Calculated properties

Compound, Functional, Work of separation [J m-2], Shortest nearest-neighbor distance across the interface [angstrom], Interface dipole barrier [eV]
HfSe2(0001) with a SiO2(101) (P41212) overlayer, r²SCAN+rVV10, 0.97, 1.94, 1.87